Simulation summary

[ωB97M-V//ωB97X-D3(BJ)] fragmentation pathway [IrO₂I]⁺ → IrO₂ + [I]⁺ (gas phase) (remark: not checked against measurements; includes a large, rough spin-orbit shift): D(0 K) = 2.88 eV
[ωB97M-V//ωB97X-D3(BJ)] gas-phase fragmentation pathway [ReCl]⁺ → [Cl]⁺ + Re (remark: not checked against measurements; includes a large, rough spin-orbit shift): D(0 K) = 8.23 eV